Computed values

| compound | system | theory | remark | defect relaxation volume for q = 0 [Å³] | rate of change of formation energy with (001) in-plane biaxial tensile strain at charge 0 [meV/%] | strain derivative of the defect formation energy under uniaxial tension along [110], charge state 0 [meV/%] |
|---|---|---|---|---|---|---|
| cubic GaP | substitutional nickel on the gallium site (Ni_Ga), minimum-energy configuration at every charge state | DFT (r2SCAN) | the spin is unsure; not checked against measurements | -7.0 | 44 | 22 |